First-principles data

Crystal, Symmetry, System, experiment, Theory, Result
SbAsSe4, P-1, -, -, r2SCAN+D3(BJ), CBM effective mass 0.37 m_0
Ba5Hf4O13, I4/mmm, "uniaxial [001] strain of +2%, laterally clamped", -, PBEsol, harmonic mean of the directional hole effective masses 1.572 m_0; strain energy E_s 4.391 meV atom⁻¹; stress along the uniaxial loading direction (positive for tension) 4.873 GPa
Cs3In3As2, R-3m, -, -, MACE-MPA-0 (machine-learned potential), formation enthalpy -0.17 eV/atom
Pb2HgTe2Cl2, C2/m, -, -, GLLB-SC, harmonic mean of the directional hole effective masses 0.620 m_0
N-Nb2O5, C2/m, +3% (100) biaxial strain, unstrained Nb2O5 (phase not stated): band gap = 3.4 eV (approximate), HISS, theoretical band gap E_g 3.47 eV
Z phase (NbCrN), -, +0.8% (100) biaxial strain, -, SOGGA, "density of states within about 0.2 eV of the Fermi energy 0.372 states/eV per atom; strain energy E_s 2.249 meV atom⁻¹; average in-plane normal stress (+ tensile, − compressive) 4.346 GPa"
Pd9Ni2Au, P4/mmm, at 3 GPa, -, PBEsol+DMFT, theoretical band gap E_g 0.00 eV
Mn2CAs2O2, C2/m, -, -, mTASK, theoretical band gap E_g 0.00 eV
Na2ScPSe2S2, P2/m, -, -, HSE06, average distance from the P site to its 6 nearest neighbors 2.543 angstrom
InAlTe2, I4/mcm, started as C2/c, -, PET-MAD-S 1.6 (machine-learned potential), formation enthalpy -0.48 eV/atom
LuOs2Ge2, I4/mmm, -, -, HSE06, theoretical band gap E_g 0.00 eV
MgCd2SSe2, Cm, -, -, HSE06, theoretical direct band gap 2.277 eV; harmonic mean of the directional hole effective masses 0.430 m_0; shear modulus (VRH average) 17.61 GPa; isotropic Young's modulus in the Voigt–Reuss–Hill (VRH) scheme 47.52 GPa; Poisson's ratio (Voigt–Reuss–Hill average) 0.349; aggregate compressional wave velocity V_P 4.099 km/s
PtCoNi4, Pmmm, keeping the MnCoNi4 lattice, -, r2SCAN, net spin moment 0.86 Bohr magnetons per atom
NiN4H6O4, C2/m, -, -, rev-vdW-DF2, atomic volume 9.5 Å³/atom
Tl2PdF3Br, Amm2, sheared by +4.5% between the [001] and [100] axes, -, r2SCAN, strain energy E_s 1.053 meV atom⁻¹; shear stress σ_s 0.338 GPa
Y4CoIrPd, P2/m, -, -, GAM, atomic volume 23.2 Å³/atom